Simulation summary

Al4TeSeS2 in P3m1, Sn substituting for Al (site 3 of 4), 1 in 16
functional: LDA
remark: doubtful: it includes the strain energy of another functional's geometry
substitution energy E_sub: 1.07 eV

Sr3CrN3 in P63/m, No. 176, copper dopant on a chromium site (Cu_Cr), on 1 of 4 sublattice sites
functional: PBEsol
substitution energy E_sub: 2.90 eV

MgZnO2 in Cm, Cd substituting for Mg (site 2 of 3), 1 in 6
functional: LDA
substitution energy E_sub: 3.40 eV

SnBiSbTe4 in R3m, No. 160, germanium dopant on a bismuth site (Ge_Bi), on 1 of 4 sublattice sites
functional: LDA
remark: doubtful: it includes the strain energy of another functional's geometry
substitution energy E_sub: 0.34 eV

rutile rhodium dioxide, aluminum dopant on a rhodium site (Al_Rh), on 1 of 8 sublattice sites
functional: PET-MAD-S 1.6 (machine-learned potential)
substitution energy E_sub: -4.99 eV

HfTa2Nb3N6 in Pm, No. 6, zirconium dopant on a niobium site (Zr_Nb) (site 1 of 3), on 1 of 6 sublattice sites
functional: PBEsol
substitution energy E_sub: -1.10 eV

monoclinic CuMnO2, magnesium dopant on a manganese site (Mg_Mn), on 1 of 9 sublattice sites
functional: LDA
remark: not the ground state; doubtful: it includes the strain energy of another functional's geometry
substitution energy E_sub: -3.54 eV

TaNbSSe3 in P3m1, No. 156, antimony dopant on a tantalum site (Sb_Ta), on 1 of 4 sublattice sites
functional: PET-OMat-S (machine-learned potential)
remark: doubtful: it includes the strain energy of another functional's geometry
substitution energy E_sub: 3.44 eV

SnSi2Ge3 in P3m1, As substituting for Ge (next to 1 Si and 3 Sn), 1 in 12
functional: PET-OMat-S (machine-learned potential)
substitution energy E_sub: -0.11 eV

CuAu-ordered GaSb0.5As0.5 in P-4m2, No. 115, indium dopant on a gallium site (In_Ga), on 1 of 16 sublattice sites
functional: PBEsol+D3(BJ)
remark: doubtful: it includes the strain energy of another functional's geometry
substitution energy E_sub: 0.30 eV

CdSnF6 in R-3, No. 148, aluminum dopant on a tin site (Al_Sn), on 1 of 4 sublattice sites
functional: PET-OMat-S (machine-learned potential)
substitution energy E_sub: -1.21 eV

ordered Si0.5Ge0.5 in P1, No. 1, manganese dopant on a silicon site (Mn_Si) (site 5 of 5), on 1 of 15 sublattice sites
functional: r²SCAN
remark: doubtful: the k-mesh, or the interpolation on it, may be too coarse
substitution energy E_sub: 1.51 eV

2H-tungsten ditelluride in P63/mmc, No. 194, selenium dopant on a tellurium site (Se_Te), on 1 of 16 sublattice sites
functional: PET-OMAD-S (machine-learned potential)
remark: doubtful: it includes the strain energy of another functional's geometry
substitution energy E_sub: -0.69 eV

CdSnSb2 in R3m, Bi substituting for Sn, 1 in 7
functional: LDA
remark: doubtful: it includes the strain energy of another functional's geometry
substitution energy E_sub: 0.54 eV

Co3NiSi8 in Pm-3m, No. 221, copper dopant on a nickel site (Cu_Ni), on 1 of 4 sublattice sites
functional: PW91
remark: doubtful: it includes the strain energy of another functional's geometry
substitution energy E_sub: 1.32 eV

beta-silicon nitride, selenium dopant on a nitrogen site (Se_N) (site 2 of 2), on 1 of 16 sublattice sites
functional: r²SCAN
remark: doubtful: it includes the strain energy of another functional's geometry
substitution energy E_sub: 7.10 eV